Simulation summary

DD-PBE0 run on oxygen vacancy in low-density amorphous InGaZnO₄ (5.53 g/cm³), 168-atom sample no. 8, Fermi level at the conduction band minimum, against ½O2 (remark: a learned potential made the glass; not checked against measurements) finished: formation energy E^f[X^q] of the lowest-energy site, q = +2 = 3.81 eV, formation energy E^f[X^q] of the lowest-energy site, q = 0 = 2.66 eV